Computed values

Calculations on a ruthenium substitutional (RuGe) in Ge (at the measured lattice, charge -1, spin 1/2, about C3v symmetry, nucleus: Ru with 4 Ge at 2.34 to 2.37 Å, part of the defect and with the most spin) with r²SCAN on HSE06 geometries (remark: transition-metal guests' couplings missed their lab check; sensitive to the k-mesh; rough, as it's sensitive to the k-mesh; the orbital term is left out, and may be large) yield an A_iso(¹⁰¹Ru) of 16.1 MHz and an axial HFC constant b for Ru-101 (A_parallel = a + 2b) of -20.5 MHz.